compound, space group, system, theory, remark, result, measured
hexagonal YGaO₃, P6₃cm, -, DFT (r2SCAN), -, heat of formation -3.0 eV/atom, -
CaC₄O₄(110) surface, I4₁/amd, 7.3-Å-thick slab, DFT-PBEsol, -, surface energy 0.4 J/m^2, -
Ta₃W₂Mo(100) surface, P2/m, 8.4-Å-thick slab, vdW-DF3-opt2, -, E_vac − E_F 4.2 eV, -
BaAg₃In, -, "slab model of the (100) surface, ~8 Å thick, outermost Ag replaced by Au", DFT (LDA), -, average DOS within approximately ±0.2 eV of the Fermi level 0.475 states/eV per atom, -
CaCu₃AuAl₈, C2/m, -, MACE-MPA-0 (machine-learned potential), -, heat of formation -0.3 eV/atom, -
CuHgF₅, P-1, "Cd-for-Hg substitution, 1/4 substitution", DFT (LDA), "doubtful: the run may have ended in a false, metastable or unconverged electronic or spin state", total spin moment m_s of the cell 0.002 μB; largest local magnetic moment (spin contribution) 0.003 μB, -
Sc₈C₂N₃(110) surface, C2/m, 16.6-Å-thick slab, hybrid DFT (HSE06), -, average DOS within approximately ±0.2 eV of the Fermi level 0.447 states/eV per atom, -
L12 AuCu3, Pm-3m, "Zn substituting for Au, 1 in 8", r²SCAN+SOC, -, substitution energy E_sub 0.1 eV, -
Ba₂Ir₃O₉, I23, "La-for-Ba substitution, 1/4 substitution", hybrid DFT (HSE06), doubtful: the cell isn't fully relaxed, average DOS within approximately ±0.4 eV of the Fermi level 0.275 states/eV per atom, -
UFe₂Si₂(100) surface, I4/mmm, 7.8-Å-thick slab, DFT (r2SCAN), doubtful, magnetic moment 0.2 μB/atom, -
HfTaTe, P4/nmm, -, r²SCAN+SOC, doubtful, average DOS within approximately ±0.4 eV of the Fermi level 0.584 states/eV per atom, -
ZrPt₂S₆, C2/m, "two-dimensional (2D) nanosheet, layer count 1", DFT (LDA), -, E_vac − E_VBM 6.2 eV, -
Ba2AlTaO6, Fm-3m, -, TASK, -, calculated widest band gap in the vicinity of the Fermi level 4.695 eV; calculated energy of the lowest unoccupied state relative to the highest occupied state 4.695 eV, -
SrH₁₂O₆Cl₂, P321, -, hybrid DFT (HSE06), doubtful: two programs disagree under PBEsol, lattice constant c 4.213 angstrom, "a = 7.956, c = 4.116 Å (trigonal)"
Mg8Bi, I4/mmm, "(110) surface, 13.7 Å film", hybrid DFT (HSE06), -, calculated electronic band gap 0.0 eV, -
K₄OBr₂, I4/mmm, "neutral native K interstitial, 35-atom supercell, referenced to the pure elements", SevenNet-0+D3(BJ) (machine-learned potential), -, defect formation enthalpy ΔH_f 0.1 eV, -